First-principles data

NiWO4 (space group P2/c) by Boltzmann equation in r2SCAN+U (remark: without scattering by spins) => r2SCAN+U Boltzmann-transport phonon thermal conductivity anisotropy factor (highest/lowest direction) at T = 300 K 1.79, lowest directional κ_L at 300 K (r²SCAN+U) 6.90 W/m·K, κ_l,avg (300 K, phonon BTE, r2SCAN+U) 9.22 W/m·K
Al₂(CN₂)₃ (space group R3̄c) by r2SCAN => κ_L along the highest-κ direction at 300 K (r2SCAN, BTE) 18.84 W/m·K
ScGa₂Te₄ (space group R3̄m) by r2SCAN+rVV10 => bulk modulus B 32 GPa
β-Ga₂O₃ by Boltzmann equation in r2SCAN => r2SCAN BTE coherent share of κ_lat at 300 K 1.76 %, κ_L,max/κ_L,min (r2SCAN, 300 K) 1.65, κ_lat along the lowest-conductivity axis (T = 300 K, r²SCAN) 13.47 W/m·K, mean phonon Γ/ω (r2SCAN, 300 K) 1.3 %, r2SCAN BTE lattice thermal conductivity at 300 K, averaged over x, y and z 17.50 W/m·K; vs observed: thermal conductivity = 21 W/(m K) (β)
Hf2MnAl3 (space group R-3m) by r2SCAN+DMFT at 600 K with a fixed double counting, paramagnetic, with an assumed rate for phonons => ρ_DMFT(600 K) 107 μΩ cm
HgCd₄O₅ (space group I4/m) by Boltzmann equation in r2SCAN => mean phonon Γ/ω (r2SCAN, 300 K) 10.5 %
Ti6VO12 (space group R-3) by r2SCAN => shear modulus of elasticity 50 GPa, Young's modulus 139 GPa
CuIn₃P₂Se₂ (space group P4̄m2) by r2SCAN+rVV10 => ΔE_f -0.44 eV atom⁻¹
In₂AlBi₃ (space group I4̄m2), temperature: 300, mass of: Bi, mass: 121.8 by Boltzmann equation in r2SCAN+rVV10, with Bi's mass set to 121.8 (remark: without scattering by electrons; metallic, and in good metals electrons carry most of the heat; the lattice part leaves out scattering by electrons, so may be too high) => Tr(κ_ph)/3 at T = 300 K from the phonon Boltzmann equation at the r2SCAN level, with one atomic species assigned a different mass 4.17 W/m·K, lattice thermal conductivity along the most conductive direction at 300 K (BTE, r2SCAN, atomic mass of one element changed) 4.73 W/m·K, lattice thermal conductivity along the least conductive direction at 300 K (BTE, r2SCAN, one element's atomic mass modified) 3.03 W/m·K, lattice thermal conductivity anisotropy κ_max/κ_min at 300 K with one element's mass changed (BTE, r2SCAN) 1.56, isotopically pure average lattice thermal conductivity at 300 K (r2SCAN, BTE, one element's mass changed) 4.17 W/m·K, a-axis lattice thermal conductivity κ_lat at 300 K with mass substitution on one element (r2SCAN, phonon BTE) 4.73 W/m·K
Lu₂WO₆ (space group P2/c) by DD-r2SCANH with spin-orbit coupling => calculated band-gap energy 5.38 eV
beta-Zr₂N₂S by phonons at Γ and the response to a field (r2SCAN+rVV10) => total (electronic + ionic) dielectric constant passed to AMSET 21.2, polar phonon effective energy ħω_eff 67 meV
antiperovskite Nd₃InN (space group Pm3̄m) by r2SCAN (remark: 4f levels left out) => calculated band-gap energy 0.00 eV